At the r2SCAN+rVV10 on rescaled r2SCAN geometries level, I trapped at a vacancy of Pt in PtAl2 (space group Fm-3m) (remark: not checked against measurements; the lowest interstitial has a host atom off its site, which may take a high barrier to reach; in the undisturbed crystal it would dissolve less, bind to vacancies much more strongly and perhaps move faster) shows a log10 of the vacancies per host atom needed to trap half of the I (100 °C) of -35.9, a log10 of the vacancies per host atom needed to trap half of the I (400 °C) of -19.7 and a log10 of the vacancies per host atom needed to trap half of the I (800 °C) of -12.3.